At the r2SCAN+SOC level, Ga substituting for Si (site 1 of 4) in HfW2TiSi4 (space group Pm) (1 in 16) (remark: doubtful: it includes the strain energy of another functional's geometry) shows a substitution energy E_sub of 0.7 eV.
According to PET-OMat-S (machine-learned potential), the (100) CeNi2Si2 surface (space group I4/mmm, tetragonal) (6.0 Å thick film) has a surface formation energy of 1.5 J/m².
According to HSE06, Hf3N (space group R-3c, rhombohedral) (remark: doubtful: it includes the strain energy of another functional's geometry) has an E_form of -1.0 eV atom⁻¹.
According to TM, ordered Ge1.5Si1.5C (space group Pmm2, orthorhombic) has a DOS within ~0.4 eV of EF of 0.073 states/eV per atom.